First-principles data

We ran r2SCAN+rVV10 on an O atom (in a molecule with no bond to the surface; bonded to C; one of 6 alike) of intact adsorbed W(CO)6 on amorphous SiO₂ surface at a coverage of 4.1 OH per nm² (coverage 0.69 per nm²) (remark: one small patch, and a learned potential made the glass; the surface is metastable, as it has a lower form) and found that its interatomic distance between bonded O and C atoms is 1.14 angstrom and its height relative to the topmost heavy atom of the surface before adsorption is 3.7 angstrom.